DFT results

We ran r²SCAN on r²SCAN+rVV10 geometries on a C atom (bonded to 2 H, N and C; C-N 1.40 Å, C-C 1.52 Å; one of 3 alike) of intact adsorbed Hf(NEt2)4 on Ru(0001), with a quarter layer of O in hcp hollows (2×2) (coverage 0.57 per nm²) and found that its initial-state Bader charge of C (no core hole) is 0.44 e, its net Bader charge of the core-ionized carbon atom, core-hole charge included is -0.69 e and its adsorbate's uptake of Bader electrons in response to core ionisation (overstates the charge transfer) is 0.58.

When Fe_Ge at the 90° Shockley partial in Ge in Fd-3m, #227 (Burgers vector 1/6⟨112⟩, line along ⟨110⟩, glide plane (111), core structure: glide set, with the double-period reconstruction, one defect per 16.1 Å of line) is calculated with r2SCAN meta-GGA, the nearest-neighbour distance of Fe in the bulk, charge state -1 is 2.41 Å, the Löwdin partial charge of Fe in the bulk for the -1 charge state is 1.01 e and the Hirshfeld μ(Fe), bulk site, charge state -1 is 3.52 μ_B.